DFT results

MgCdTe2 (space group P3m1), Bi substituting for Te (next to 3 Cd and 1 Mg), 1 in 18; PBE (remark: doubtful); net spin moment of the cell 0.938 μB
Ge7Si5 (space group P3m1), neutral Ge monovacancy (site 2 of 7), 48-atom simulation cell; PBEsol (remark: doubtful: the moment doesn't fit the electron count, so bands are partly filled on this k-mesh); net spin moment of the cell 0.660 μB; largest spin moment on one atom 0.063 μB
Li6MgF8 (space group Fm-3m), neutral F vacancy (5-fold site), 30-atom cell; revPBE; net spin moment of the cell 1 μB; largest spin moment on one atom 0.280 μB
Ge3Si3N8 (space group R3), neutral N monovacancy (next to 1 Ge and 2 Si), 28-atom simulation cell; mBJ; net spin moment of the cell 1 μB; largest spin moment on one atom 0.229 μB
GeSi2N4 (space group I-42d), Al replacing Si, 1-in-8 replacement; PBE+D3(BJ); net spin moment of the cell 0.997 μB; largest spin moment on one atom 0.086 μB
weberite-type Na2NiAlF7, neutral Al monovacancy, 44-atom simulation cell; PBEsol; net spin moment of the cell 5 μB; largest spin moment on one atom 1.000 μB
aluminium trichloride, Se replacing Cl in a sheet, biaxial strain ε∥ = +1%, Se doping level 16.7%; PBEsol+D3(BJ); net spin moment of the cell 1 μB; largest spin moment on one atom 0.375 μB
Mg3Zn2O5 (space group C2/m), neutral Zn monovacancy, 30-atom simulation cell; PW91; net spin moment of the cell 1.996 μB; largest spin moment on one atom 0.149 μB